| Compound | Case | Functional | Remark | ¹⁷O NMR quadrupolar coupling parameter C_Q [MHz] | Electric-field-gradient (EFG) asymmetry η |
|---|---|---|---|---|---|
| a-InGaZnO4 at a low density of 5.53 g/cm³ | O atom (bonded to 1 In and 2 Ga; 2.83 Å from the defect) at an O vacancy holding one H (charge +1; as H on metal; the missing O was bonded to 1 Ga and 2 Zn; nearest metals Ga at 1.7 Å, Zn at 2.0 Å, Ga at 3.0 Å, Zn at 3.1 Å and Ga at 3.7 Å) | r2SCAN | such values missed their lab check; a learned potential made the glass | 6.04 | 0.22 |